Q: What does HSE06 give for a (110) slab of B2 GdAl in Pm-3m (5.1 Å thick film)?
A: The net spin moment is 3.83 Bohr magnetons per atom.

Q: What does r²SCAN give for Mg3IrCu in Cmcm?
A: The computed Eg is 0.00 eV.

Q: What does r²SCAN give for substitutional Al on the Cu site in CuNi2TeO6 in R3 (1 of 4 replaced) (remark: doubtful)?
A: The unit-cell edge length a is 5.104 Å, the c-axis lattice parameter is 13.79 Å, the mean distance between the dopant and its 3 nearest neighbours is 1.892 Å and the change in average atomic volume is -0.632 %.

Q: What does HISS give for HfAgGe2 in P4/nmm?
A: The average DOS within approximately ±0.2 eV of the Fermi level is 0.327 states/eV per atom.